Relaxed structures from a DFT study of O on S's site at the Zn core of the 30° Shockley partial in ZnS (F-43m)

They can include metastable forms and reference structures, such as a clean host or a free molecule. Learned potentials proposed many of the starting structures, and made any amorphous part.

The defect in the dipole's cell (OS287Zn288, charge -2), relaxed in r2SCAN:
576
Lattice="20.4859 -18.6917 0.9476 19.2474 18.6917 -1.1336 0 0 15.2456" pbc="T T T"
Zn 12.664 9.691 -0.46
Zn 25.907 9.751 -0.527
S 12.685 12.041 -0.457
S 25.897 12.067 -0.486
S 21.558 5.829 -0.367
Zn 17.111 6.578 -0.363
Zn 23.752 6.612 -0.43
S 17.099 8.921 -0.395
S 23.716 8.943 -0.443
Zn 19.302 9.706 -0.392
S 19.313 12.043 -0.37
Zn 14.898 12.81 -0.381
Zn 21.518 12.839 -0.4
Zn 21.636 3.495 -0.289
S 21.551 15.172 -0.333
Zn 17.164 15.94 -0.292
Zn 19.631 0.384 -0.091
Zn 12.998 0.328 -0.022
S 28.724 -3.349 0.144
Zn 17.568 -2.726 0.09
Zn 24.222 -2.688 0.1
S 15.397 -3.518 0.169
Zn 28.727 -5.711 0.278
S 13.268 -6.659 0.36
Zn 11.038 -2.736 0.392
Zn 8.857 -5.846 0.557
S 8.841 -3.546 0.641
S 35.433 -3.541 0.64
Zn 30.969 -2.707 0.555
Zn 29.135 0.543 0.573
Zn 4.515 -2.711 0.747
S 37.76 -0.41 0.766
Zn 35.571 0.373 0.809
S 4.582 -0.376 0.853
S 31.255 -0.411 0.918
Zn 2.419 0.409 0.92
Zn 9.138 0.308 0.963
S 35.736 2.707 0.991
Zn 4.833 3.52 1.097
Zn 31.41 3.549 1.119
S 9.325 2.677 1.221
S 31.444 5.87 1.188
S 29.246 2.806 1.327
Zn 7.121 6.607 1.251
Zn 27.031 6.663 1.346
S 11.559 5.767 1.413
S 27.012 8.978 1.368
Zn 24.813 12.862 1.431
Zn 11.575 3.378 1.463
Zn 24.945 3.472 1.494
S 18.243 5.821 1.549
S 24.865 5.817 1.462
Zn 13.765 6.549 1.494
Zn 20.44 6.599 1.535
S 13.772 8.906 1.455
S 20.413 8.935 1.512
Zn 15.98 9.685 1.507
Zn 22.613 9.725 1.467
S 16.002 12.03 1.524
S 22.611 12.055 1.498
Zn 18.211 12.817 1.539
S 16.124 2.707 1.607
S 22.758 2.71 1.618
Zn 18.313 3.483 1.629
S 18.257 15.156 1.606
Zn 20.469 15.958 1.583
S 20.781 -0.39 1.812
Zn 16.325 0.373 1.818
Zn 22.981 0.381 1.752
S 14.175 -0.412 1.888
S 27.36 -0.386 1.855
S 23.084 -15.944 2.031
S 18.699 -3.501 2.002
S 25.364 -3.487 2.022
Zn 20.888 -2.72 1.976
Zn 18.688 -15.181 2.066
S 18.761 -12.846 2.133
S 25.375 -12.825 2.118
Zn 20.965 -12.054 2.104
S 20.988 -9.717 2.121
Zn 23.194 -8.936 2.124
S 16.562 -6.619 2.149
S 23.189 -6.598 2.086
Zn 18.751 -5.83 2.087
Zn 25.395 -5.819 2.118
Zn 14.265 -2.731 2.07
Zn 27.58 -2.675 2.052
Zn 14.393 -12.062 2.218
S 27.621 -9.726 2.187
Zn 16.582 -8.943 2.169
S 29.835 -6.582 2.206
S 14.393 -9.743 2.254
Zn 29.831 -8.946 2.271
Zn 12.16 -5.877 2.272
S 12.129 -3.587 2.261
Zn 9.97 -8.95 2.394
S 9.955 -6.641 2.445
Zn 32.063 -5.87 2.393
S 32.107 -3.528 2.462
S 5.58 -3.51 2.639
Zn 34.332 -2.76 2.551
Zn 7.795 -2.698 2.568
S 7.836 -0.39 2.75
S 34.507 -0.423 2.735
Zn 38.867 0.389 2.679
S 1.313 -0.393 2.817
Zn 5.705 0.406 2.764
Zn 32.346 0.415 2.778
Zn 34.679 3.51 2.91
S 5.93 2.747 3.003
S 32.484 2.733 3.02
Zn 8.201 3.442 3.111
Zn 30.341 6.652 3.099
Zn 28.149 3.587 3.197
S 8.218 5.813 3.165
S 28.14 5.9 3.244
S 10.447 8.929 3.246
Zn 10.443 6.559 3.3
Zn 25.906 9.75 3.282
S 25.897 12.066 3.325
S 12.765 2.67 3.412
S 14.908 5.804 3.412
S 21.561 5.824 3.44
Zn 17.11 6.578 3.447
Zn 23.753 6.607 3.366
S 17.097 8.922 3.416
S 23.717 8.938 3.364
Zn 12.662 9.684 3.354
Zn 19.301 9.706 3.418
S 12.685 12.035 3.358
S 19.311 12.043 3.441
Zn 14.9 12.803 3.431
Zn 21.517 12.838 3.411
S 19.453 2.713 3.545
S 26.013 2.734 3.454
Zn 14.957 3.454 3.49
Zn 21.64 3.49 3.513
S 21.55 15.171 3.479
Zn 17.168 15.935 3.522
Zn 26.177 0.412 3.647
S 10.936 -0.542 3.706
S 17.465 -0.398 3.734
S 24.024 -0.401 3.728
Zn 19.642 0.383 3.701
Zn 12.997 0.328 3.789
Zn 21.99 -15.169 3.94
S 22.013 -3.499 3.896
Zn 17.569 -2.725 3.899
Zn 24.217 -2.731 3.901
S 19.776 -15.965 3.966
S 22.062 -12.83 4.007
Zn 17.675 -12.059 4.047
Zn 24.278 -12.053 4.023
S 24.303 -9.708 4.034
Zn 19.882 -8.941 4.028
S 19.866 -6.61 3.997
S 26.526 -6.59 4.038
Zn 22.064 -5.832 3.984
S 15.397 -3.517 3.979
S 28.752 -3.443 4.02
S 15.479 -12.854 4.116
S 17.684 -9.729 4.071
Zn 26.52 -8.941 4.086
Zn 15.442 -5.836 4.056
Zn 28.739 -5.806 4.109
Zn 13.284 -8.967 4.167
S 13.268 -6.659 4.17
Zn 11.037 -2.736 4.202
S 11.08 -9.726 4.287
Zn 8.857 -5.847 4.367
Zn 30.985 -2.77 4.361
S 8.841 -3.547 4.452
S 35.437 -3.546 4.454
Zn 4.514 -2.711 4.558
S 37.781 -0.416 4.588
Zn 35.607 0.379 4.641
S 4.581 -0.376 4.665
S 31.197 -0.41 4.676
Zn 2.417 0.408 4.732
Zn 9.138 0.308 4.775
S 35.747 2.711 4.812
Zn 4.832 3.517 4.909
Zn 31.458 3.581 4.931
S 9.325 2.678 5.032
S 31.442 5.886 5.001
Zn 29.245 0.613 5.076
S 29.247 2.861 5.142
Zn 7.12 6.599 5.064
S 11.557 5.768 5.226
Zn 27.031 6.665 5.153
S 27.013 8.978 5.178
Zn 24.812 12.862 5.241
Zn 11.574 3.379 5.274
Zn 24.906 3.523 5.345
S 24.855 5.847 5.284
Zn 13.764 6.548 5.307
Zn 20.441 6.598 5.343
S 13.771 8.906 5.269
S 20.413 8.933 5.321
Zn 15.979 9.683 5.319
Zn 22.613 9.721 5.276
S 16.001 12.029 5.339
S 22.611 12.052 5.307
S 16.124 2.706 5.416
S 22.74 2.716 5.44
Zn 18.314 3.48 5.437
S 18.244 5.819 5.358
Zn 18.211 12.815 5.352
S 18.257 15.154 5.422
Zn 20.47 15.957 5.396
S 20.738 -0.398 5.637
S 27.319 -0.382 5.648
Zn 16.327 0.371 5.624
Zn 22.912 0.39 5.612
S 14.176 -0.412 5.697
S 23.082 -15.945 5.843
S 18.692 -3.506 5.813
S 25.359 -3.486 5.839
Zn 20.88 -2.728 5.787
Zn 18.7 -15.179 5.882
S 18.764 -12.845 5.947
S 25.374 -12.828 5.931
Zn 20.968 -12.054 5.917
S 20.988 -9.717 5.933
Zn 23.194 -8.938 5.936
S 23.188 -6.599 5.898
Zn 18.746 -5.833 5.9
Zn 25.396 -5.83 5.931
Zn 14.264 -2.732 5.88
Zn 27.573 -2.73 5.881
Zn 14.4 -12.055 6.03
S 27.62 -9.733 6.002
Zn 16.581 -8.943 5.981
S 16.558 -6.621 5.961
S 29.845 -6.608 6.041
S 14.391 -9.74 6.066
Zn 29.835 -8.97 6.092
Zn 12.16 -5.876 6.083
S 12.128 -3.587 6.071
Zn 9.971 -8.948 6.205
Zn 32.069 -5.876 6.209
S 9.955 -6.641 6.256
S 32.108 -3.524 6.281
S 5.58 -3.51 6.449
Zn 34.341 -2.769 6.364
Zn 7.796 -2.699 6.379
S 34.482 -0.424 6.535
Zn 38.874 0.39 6.503
S 1.317 -0.394 6.634
S 7.837 -0.39 6.561
Zn 5.706 0.406 6.575
Zn 32.335 0.418 6.598
Zn 34.682 3.51 6.727
S 5.93 2.747 6.815
S 32.476 2.732 6.833
Zn 8.201 3.442 6.924
Zn 30.344 6.658 6.924
S 8.219 5.813 6.979
Zn 28.126 3.611 7.065
S 28.138 5.91 7.056
Zn 10.444 6.558 7.117
S 10.447 8.929 7.071
Zn 25.905 9.753 7.092
S 25.896 12.067 7.135
S 12.766 2.669 7.223
S 14.91 5.802 7.223
Zn 23.744 6.617 7.196
S 17.099 8.919 7.227
S 23.714 8.945 7.18
Zn 12.662 9.687 7.169
Zn 19.302 9.704 7.229
S 12.682 12.04 7.178
Zn 14.899 12.804 7.246
Zn 21.519 12.837 7.221
S 26.004 2.738 7.272
Zn 14.959 3.451 7.301
Zn 21.625 3.499 7.338
S 21.554 5.83 7.255
Zn 17.112 6.576 7.258
S 19.313 12.041 7.252
S 21.552 15.17 7.29
Zn 17.166 15.937 7.335
S 19.443 2.713 7.36
S 10.938 -0.543 7.517
S 17.451 -0.401 7.55
S 24.029 -0.399 7.541
Zn 19.62 0.384 7.53
Zn 26.175 0.432 7.542
Zn 12.999 0.327 7.6
S 22.008 -3.499 7.707
Zn 17.563 -2.728 7.711
Zn 24.209 -2.732 7.728
S 19.78 -15.965 7.783
Zn 21.993 -15.169 7.755
S 22.062 -12.83 7.82
Zn 24.279 -12.053 7.836
S 24.303 -9.708 7.847
Zn 19.881 -8.943 7.84
S 19.864 -6.611 7.808
Zn 22.062 -5.833 7.797
S 15.392 -3.52 7.79
S 28.747 -3.442 7.835
S 15.475 -12.855 7.928
Zn 17.674 -12.06 7.86
S 17.683 -9.73 7.882
Zn 26.519 -8.943 7.9
S 26.524 -6.59 7.853
Zn 15.44 -5.838 7.869
Zn 28.737 -5.811 7.931
Zn 13.284 -8.966 7.981
S 13.266 -6.659 7.983
Zn 11.038 -2.736 8.014
S 11.078 -9.723 8.1
Zn 8.858 -5.847 8.179
Zn 30.983 -2.763 8.187
S 8.841 -3.547 8.264
S 35.433 -3.544 8.271
Zn 4.515 -2.711 8.369
S 37.76 -0.412 8.398
S 4.584 -0.376 8.477
S 31.178 -0.406 8.481
Zn 2.422 0.409 8.546
Zn 35.578 0.377 8.461
Zn 9.139 0.308 8.586
S 35.739 2.709 8.627
Zn 4.834 3.52 8.721
S 9.326 2.677 8.844
Zn 31.454 3.575 8.767
S 31.44 5.882 8.817
Zn 7.122 6.606 8.877
Zn 29.255 0.62 9.022
S 29.241 2.867 8.967
S 11.559 5.766 9.039
Zn 27.019 6.671 8.973
S 27.009 8.982 8.988
Zn 11.576 3.377 9.086
S 24.852 5.832 9.099
Zn 13.766 6.548 9.118
S 13.774 8.905 9.08
S 20.412 8.935 9.134
Zn 15.982 9.683 9.13
Zn 22.611 9.727 9.091
S 16.005 12.028 9.149
S 22.611 12.056 9.12
Zn 24.813 12.863 9.053
S 16.122 2.705 9.23
Zn 24.907 3.501 9.199
S 18.242 5.819 9.171
Zn 20.437 6.6 9.161
Zn 18.213 12.815 9.162
S 18.259 15.154 9.231
Zn 20.471 15.957 9.206
S 22.733 2.715 9.252
Zn 18.311 3.481 9.256
S 20.74 -0.398 9.449
Zn 16.323 0.371 9.443
Zn 22.918 0.391 9.442
S 14.173 -0.413 9.511
S 27.312 -0.382 9.487
S 18.687 -3.507 9.624
Zn 20.873 -2.727 9.601
S 23.085 -15.944 9.656
Zn 18.694 -15.18 9.696
S 25.376 -12.825 9.743
Zn 20.966 -12.055 9.729
S 20.987 -9.718 9.745
Zn 23.194 -8.937 9.749
S 23.186 -6.598 9.71
Zn 18.746 -5.835 9.713
Zn 25.392 -5.823 9.746
S 25.354 -3.482 9.652
Zn 14.264 -2.733 9.694
Zn 27.573 -2.726 9.705
S 18.761 -12.846 9.759
Zn 14.397 -12.057 9.847
S 27.621 -9.726 9.817
Zn 16.58 -8.945 9.794
S 16.557 -6.622 9.773
S 14.39 -9.741 9.878
Zn 29.832 -8.95 9.912
S 29.833 -6.582 9.871
Zn 12.159 -5.878 9.897
S 12.127 -3.588 9.884
Zn 9.969 -8.95 10.022
Zn 32.062 -5.861 10.028
S 9.954 -6.642 10.069
S 32.094 -3.512 10.105
Zn 34.328 -2.763 10.181
Zn 7.797 -2.698 10.19
S 5.581 -3.51 10.261
S 34.452 -0.421 10.35
Zn 38.871 0.391 10.308
S 1.315 -0.393 10.442
S 7.837 -0.39 10.373
Zn 5.707 0.407 10.388
Zn 32.279 0.387 10.488
Zn 34.662 3.503 10.545
S 5.932 2.748 10.627
S 32.466 2.718 10.655
Zn 8.203 3.443 10.735
Zn 30.334 6.647 10.746
S 8.22 5.814 10.79
Zn 28.107 3.608 10.917
S 28.125 5.912 10.862
Zn 10.445 6.56 10.926
S 10.45 8.931 10.879
Zn 25.905 9.754 10.906
S 25.896 12.068 10.947
S 12.766 2.669 11.035
S 14.91 5.803 11.035
Zn 23.744 6.619 11.008
S 17.099 8.921 11.039
S 23.714 8.947 10.99
Zn 12.664 9.689 10.978
Zn 19.302 9.706 11.042
S 12.687 12.04 10.984
Zn 21.519 12.839 11.034
S 26.004 2.668 11.088
Zn 14.958 3.452 11.114
S 21.555 5.828 11.068
Zn 17.111 6.578 11.071
S 19.313 12.043 11.064
Zn 14.901 12.806 11.055
S 21.551 15.172 11.102
Zn 17.165 15.937 11.144
S 19.445 2.713 11.174
Zn 21.63 3.494 11.161
S 10.937 -0.543 11.33
Zn 19.63 0.383 11.348
S 17.457 -0.4 11.364
S 24.028 -0.4 11.354
Zn 12.998 0.327 11.413
S 21.997 -3.503 11.516
Zn 17.566 -2.728 11.526
Zn 24.19 -2.723 11.543
Zn 26.229 0.322 11.496
S 19.78 -15.964 11.593
Zn 21.993 -15.166 11.566
S 22.064 -12.826 11.631
Zn 24.28 -12.046 11.648
S 19.864 -6.612 11.62
Zn 22.062 -5.834 11.612
S 15.394 -3.52 11.603
S 15.472 -12.86 11.741
Zn 17.668 -12.062 11.673
S 17.682 -9.732 11.694
S 24.307 -9.7 11.659
Zn 19.88 -8.944 11.653
Zn 26.522 -8.926 11.713
S 26.526 -6.571 11.665
Zn 15.44 -5.839 11.682
S 28.725 -3.367 11.668
Zn 13.281 -8.97 11.796
S 13.266 -6.662 11.795
Zn 28.723 -5.741 11.758
Zn 11.038 -2.736 11.826
S 11.077 -9.729 11.913
Zn 8.857 -5.846 11.992
Zn 30.98 -2.665 12.007
S 8.841 -3.546 12.076
S 35.435 -3.544 12.078
Zn 4.516 -2.71 12.181
S 37.765 -0.413 12.203
S 4.583 -0.375 12.288
S 31.004 -0.35 12.296
Zn 35.582 0.374 12.259
Zn 9.139 0.308 12.398
Zn 2.419 0.41 12.356
S 35.741 2.708 12.434
Zn 4.834 3.521 12.532
Zn 31.363 3.522 12.578
S 31.428 5.851 12.627
S 9.326 2.677 12.656
S 29.19 2.775 12.739
Zn 7.122 6.609 12.687
S 11.559 5.766 12.849
Zn 27.027 6.671 12.786
S 27.01 8.985 12.8
Zn 11.575 3.378 12.898
S 24.856 5.838 12.903
Zn 13.766 6.549 12.929
S 13.775 8.906 12.89
S 20.413 8.936 12.946
Zn 15.981 9.685 12.942
Zn 22.613 9.726 12.904
S 22.611 12.056 12.932
Zn 24.813 12.862 12.866
S 16.123 2.706 13.042
Zn 24.929 3.507 12.982
S 18.243 5.821 12.983
Zn 20.44 6.6 12.973
S 16.004 12.03 12.96
Zn 18.212 12.817 12.974
S 18.258 15.156 13.042
Zn 20.469 15.959 13.018
O 27.108 -0.442 13.075
S 22.748 2.711 13.065
Zn 18.312 3.482 13.068
S 14.175 -0.413 13.323
S 20.755 -0.394 13.266
Zn 16.325 0.372 13.255
Zn 22.944 0.378 13.268
S 18.693 -3.506 13.438
Zn 20.881 -2.723 13.418
Zn 27.481 -2.387 13.4
S 23.085 -15.944 13.466
Zn 18.692 -15.178 13.505
Zn 20.968 -12.048 13.54
S 23.204 -6.579 13.521
Zn 18.746 -5.834 13.524
S 25.368 -3.435 13.452
Zn 14.265 -2.732 13.505
Zn 28.926 0.464 13.455
S 18.764 -12.843 13.57
S 25.377 -12.823 13.553
S 20.994 -9.71 13.557
S 27.623 -9.723 13.624
Zn 16.576 -8.949 13.605
Zn 23.201 -8.921 13.561
S 16.558 -6.624 13.584
Zn 25.413 -5.78 13.558
Zn 14.378 -12.073 13.658
S 14.387 -9.752 13.689
Zn 29.833 -8.945 13.715
S 29.84 -6.581 13.662
Zn 12.16 -5.877 13.708
S 12.129 -3.587 13.696
Zn 9.97 -8.949 13.832
Zn 32.064 -5.849 13.827
S 9.955 -6.64 13.88
S 32.101 -3.509 13.897
Zn 34.327 -2.753 13.985
Zn 7.796 -2.698 14.002
S 5.58 -3.51 14.073
S 34.456 -0.415 14.138
Zn 38.868 0.39 14.116
S 7.836 -0.39 14.184
Zn 5.706 0.407 14.199
Zn 32.248 0.355 14.194
S 1.313 -0.392 14.252
Zn 34.642 3.495 14.344
S 5.931 2.748 14.438
S 32.457 2.7 14.448
Zn 8.202 3.443 14.546
Zn 30.341 6.652 14.544
S 8.22 5.815 14.6
Zn 28.183 3.611 14.67
S 28.138 5.921 14.676
Zn 10.445 6.561 14.736
S 10.45 8.931 14.684
S 12.766 2.669 14.846
S 26.055 2.683 14.847
S 14.91 5.803 14.847
Zn 26.475 0.32 14.889
Zn 14.957 3.453 14.926
S 19.449 2.715 14.984
S 10.937 -0.543 15.141
S 24.166 -0.367 15.129
S 17.459 -0.398 15.175
S 22.025 -3.486 15.33
S 19.78 -15.964 15.402
Zn 21.992 -15.166 15.375
S 22.065 -12.826 15.441
S 19.872 -6.605 15.43
Zn 22.072 -5.82 15.419
S 15.471 -12.864 15.549
Zn 17.666 -12.063 15.481
Zn 24.281 -12.045 15.457
S 17.684 -9.731 15.504
S 24.309 -9.699 15.468
Zn 19.882 -8.938 15.462
Zn 26.525 -8.921 15.519
S 26.533 -6.568 15.47
Zn 15.442 -5.837 15.492
Zn 13.285 -8.968 15.604
S 11.082 -9.724 15.722
